Computed values

Q: What does HSE give for triclinic In3TaO7 (P-1)?
A: The net moment is 0.0 μB/atom.